r2SCAN+rVV10 gives CO2 on the Si(100)-(2×1):H surface, one H on every dimer atom (coverage 0.85 per nm², intact) (remark: at best metastable, as a reacted form is lower in r2SCAN+rVV10) a shortest nonbonded C···H distance between adsorbate C and surface H of 2.72 Å and a maximum adsorption-induced C–O bond length change of 0.002 Å.

RPBE on rescaled r2SCAN geometries predicts that a free-standing 1.16 nm thick (100) film of Nb in Im-3m (7 atomic layers) (remark: not checked against measurements) has an excess energy with respect to bulk at 0 K of 0.431 eV atom⁻¹ and an excess energy per unit nominal surface area at 0 K of 2.17 J m-2.

r2SCAN on HSE06 geometries gives Ga on Zn's site next to a vacancy of Zn in InGaZnO4 in P2/m (Ga and Zn ordered in rows, charge 0, spin 1/2, about Cs symmetry, nucleus: Ga with 5 O at 1.86 to 2.15 Å, 4.47 Å from the atom with the most spin, mean of 2 alike) (remark: this charge is never the stable one; the isotropic part lacks core polarization; in a test radical the isotropic part was over 25% off the all-electron value) a ⁶⁹Ga isotropic hyperfine coupling of -10.4 MHz and a ⁶⁹Ga anisotropic hyperfine parameter b (A∥ = a + 2b) of 0.40 MHz.

harmonic transition-state theory on optB88-vdW//rev-vdW-DF2 gives the elementary step CH3OH* → CH2OH* + H* at the Al/Rh-terminated (110) surface of RhAl (remark: the same calculation in rev-vdW-DF2 missed its lab check on barriers) a log₁₀ of the forward rate constant kf (s⁻¹) at 200 °C of 2.5, a log₁₀ of the forward rate constant kf (s⁻¹) at 300 °C of 4.1, a log₁₀ of the forward rate constant kf (s⁻¹) at 400 °C of 5.3, a log10 of the reverse rate constant in s⁻¹ at 300 °C, per site at unit coverages of 5.0 and a log10 of the reactive uptake coefficient per gas-surface collision at T = 300 °C of -5.8.

r2SCAN+rVV10//rev-vdW-DF2 predicts that the reaction Ru(EtCp)(dmpd)* + H* → Ru(EtCp)* + Hdmpd* on Ru(0001) (Hdmpd: 2,4-dimethyl-1,3-pentadiene, dmpd: 2,4-dimethylpentadienyl) (remark: the same calculation in rev-vdW-DF2 missed its lab check; an adsorbed state has a lower form, perhaps behind a barrier; the path may rise further; only an estimate, as no saddle converged) has a reaction barrier referenced to the separately adsorbed reactants of 1.13 eV.

r²SCAN gives an interstitial O2 molecule in amorphous Ga-Zn oxide (Ga:Zn = 5:1) (at a site beside a void where it rests at charge 0 as a triplet O2 molecule, with O bonded to no metal, and O bonded to no metal) (remark: a learned potential made the glass; not checked against measurements, and a related check on crystals missed; one site in one model) a (2-/0) transition level below the conduction band of 0.80 eV, a (-/0) acceptor level below the conduction band of 0.98 eV and a (2-/-) double acceptor level below the conduction band of 0.63 eV.

r2SCAN+rVV10//rev-vdW-DF2 predicts that the reaction N2H4* → 2 NH2* on Mo(110) precovered with 8.9 Cl per nm² (1.12 nm² cell) (remark: not checked against measurements; the layer rearranges into a higher form than its reference, and a lower one may exist) has a surface reaction energy ΔE, each adsorbate in its own cell of -1.67 eV.

PBE0-D3(BJ) predicts that the gas-phase reaction Ir(thd)(cod) → Ir(cod) + thd (cod: 1,5-cyclooctadiene, thd: 2,2,6,6-tetramethyl-3,5-heptanedionato) has a R(Ir-O_LG) in the reactant, LG = leaving group of 2.031 Å, a total Wiberg-Mayer bond order to the dissociating ligand of 0.74, a Bader fragment charge of the leaving ligand before dissociation of -0.61 e and a De to unrelaxed fragments of 578 kJ/mol.